* AgCl₂ (I4₁/amd): rev-vdW-DF2 cell volume per atom 23.7 Å^3/atom
* LiAgTiO₃ (C2/c): HSE06 cell volume per atom 10.7 Å^3/atom
* Li₂PdH₄ (I4/mmm): PBEsol cell volume per atom 8.1 Å^3/atom
* CuScSe₂ (P3m1): HSEsol cell volume per atom 20.5 Å^3/atom
* BeAlAsTe (R3m): r2SCAN cell volume per atom 22.8 Å^3/atom
* Al2Si2O7 (P-1): r2SCAN cell volume per atom 10.4 Å^3/atom
* ThCuSiTe (P4/nmm): r2SCAN cell volume per atom 22.6 Å^3/atom
* Y₂SnS₄ (R3̄m): r2SCAN cell volume per atom 26.1 Å^3/atom